Computed values

Within r²SCAN, Zr3GaC (021) [Cmcm, no. 63] is found to have a surface energy of 2.08 J/m².
Within vdW-DF-cx, delta-Pd2Al3 is found to have a volume of 15.9 Å³ per atom.
zircon-type TiSiO4 was studied in HSE, where its computed band gap equals 4.38 eV.
Within r²SCAN, Zr3TiN4 [Cmmm, no. 65] is found to have a magnetic moment of 0.00 μB per atom.
Within r²SCAN, YIr2O6 (10-11) [P-31m, no. 162] is found to have a surface energy of 1.26 J/m².
La2Pd15Cd2 [R-3m, no. 166] (spin-orbit: if heavy) was studied in r²SCAN, where its resistivity at 300 K of a square wire 8 nm wide in r2SCAN, with any correction for spin-orbit coupling equals 79.1 μΩ cm.
Within GGA-PBEsol, Sc4Se3S [Cmmm, no. 65] is found to have a bulk modulus of 94 GPa.
Within Meep, on r²SCAN+rVV10, TcAl3 [Immm] is found to have a wire-grid extinction ratio at 365 nm of 50.0 dB and a wire-grid transmittance at 365 nm of 60 %.
HfSnO4 [P2/c] was studied in HSE06+D3, where its magnetic moment equals 0.00 μB per atom.
Within optB86b-vdW, orthorhombic GeS [Pnma] is found to have a density of 4.20 g/cm³ and an energy above competing phases of -77 meV/atom. In experiments on it, the density is 4.24 g/cm³ (orthorhombic, single crystal, calculated from X-ray cell).
Within GGA-PBEsol, La3MgN [Pm-3m] is found to have a density of 5.69 g/cm³, an energy above competing phases of -27 meV/atom and a states at Fermi level of 0.91 per eV per atom.
Within r²SCAN, the (111) surface of Gd2Zr2O7 [Fd-3m] is found to have a surface energy of 1.06 J/m².
Within r²SCAN with independent particles and HSE06's gap, at long wavelengths, Ag2BeSiTe4 [I-4, no. 82] (gap: HSE06, wavelength: 589, thickness: 500) is found to have a long-wave refractive index by independent particles of 2.924 and a long-wave birefringence by independent particles of 0.029.
NaAlTi3O8 [Cm, no. 8] was studied in MPB, on r²SCAN with the gap of HSE06, where its shortest wavelength at which a waveguide's dispersion is anomalous equals 666 nm.
Within r²SCAN+U+rVV10, orthorhombic Fe2Mo3O12 is found to have a computed band gap of 2.96 eV.
Ba2ZnTeO6 [Fm-3m] was studied in a learned potential, at 300 K with vibrations, on a structure that the potential relaxed and DFT didn't, where its volume at 300 K with vibrations by a learned potential equals 13.45 Å³ per atom.
Within r²SCAN0, Dy2Sn2O7 [Fd-3m] is found to have an electronic permittivity of 3.67, a lowest optical vibration at Γ of 62 cm⁻¹ and a highest vibration at Γ, with the longitudinal shift of 788 cm⁻¹.
rock-salt YS [Fm-3m] was studied in r²SCAN, where its formation energy equals -2.26 eV per atom.
Within r²SCAN+rVV10, LiTl4F5 [I4/m, no. 87] is found to have a magnetic moment of 0.00 μB per atom.
Within harmonic phonons in HSE06 (as a correction to r²SCAN's), Sr2MgTeO6 [C2/m, no. 12] is found to have a highest phonon at Γ without the LO shift by HSE06 of 787 cm⁻¹, a most imaginary phonon (negative, or 0 if there is none) by HSE06 of -28 cm⁻¹, a lowest optical phonon at Γ (negative if imaginary) by HSE06 of 45 cm⁻¹, a lowest phonon among the waves that double the cell (negative if imaginary) by HSE06 of -28 cm⁻¹ and a highest phonon by HSE06 of 794 cm⁻¹.
MgMnO3 (10-17) [R-3, no. 148] was studied in r²SCAN+U, where its surface energy equals 1.38 J/m².
Within r²SCAN, LaZnAl3 (112) [I4mm, no. 107] is found to have a surface energy of 0.98 J/m².
Gd2O2Te [I4/mmm] was studied in HSE, where its computed least direct gap equals 2.33 eV.
The (001) surface of PtTe5 [P2/m] was studied in r²SCAN, where its surface energy equals 0.09 J/m².
Within r²SCAN, TaV2C [Cmcm, no. 63] is found to have a phonon-limited resistivity at 300 K along the best direction in r2SCAN of 13.39 μΩ cm.
Within r²SCAN, BaNi2F6 [Pnma, no. 62] is found to have a shear modulus of 29 GPa and a Young's modulus of 77 GPa.
TiNiSb (110) [F-43m, no. 216] was studied in r²SCAN, where its work function equals 4.33 eV.
Ca2CdSb2 [Pnma] was studied in AMSET without the carriers' screening of phonons (r²SCAN's bands fitted to HSE06's, with spin-orbit coupling), where its mobility of holes at 900 K by AMSET equals 23 cm²/(V s), its peak power factor with holes at 900 K by AMSET equals 5.8 μW/(cm K²), its Seebeck coefficient with 10¹⁹ holes per cm³ at 900 K by AMSET equals 260 μV/K, its peak figure of merit with holes at 900 K for an assumed lattice equals 0.38, its mobility of holes at 900 K by AMSET along the second-best axis equals 20 cm²/(V s) and its rate at which polar phonons scatter holes in the pure crystal at 900 K equals 204.2 per ps.
Within self-consistent phonons (a learned potential corrected by r²SCAN, on DFT's structure as the potential relaxed it when warm), Sc5Sb4S [I4/mmm, no. 139] (temperature: 300) is found to have a lowest static frequency in the superlattice at 300 K by SCPH in a potential corrected to r2SCAN of 14 cm⁻¹, a static frequency of the softest mode that doubles the cell at 300 K by SCPH in a potential corrected to r2SCAN of 27 cm⁻¹, a static frequency of the lowest optical mode at Γ at 300 K by SCPH in a potential corrected to r2SCAN of 47 cm⁻¹, an anharmonicity σ, with zero-point motion, at 300 K by SCPH in a potential corrected to r2SCAN of 0.24, a volume at 300 K by SCPH in a potential corrected to r2SCAN of 24.30 Å³ per atom and a vibrational free energy at 300 K by SCPH in a potential corrected to r2SCAN of -28.0 meV per atom.
CdGaSbTe [Pca21] was studied in r²SCAN+rVV10, where its formation energy equals -0.33 eV per atom.
The (103) surface of LaNi5Ge2 [Immm] (no spin) was studied in r²SCAN, where its surface energy equals 1.34 J/m².
NiV2O6 [C2/m, no. 12] was studied in r²SCAN+U (remark: the magnetic order is undecided), where its largest atomic moment equals 1.69 μB, its magnetisation equals 0.00 T and its lead of parallel spins over the best other order equals 0.0 meV per magnetic atom.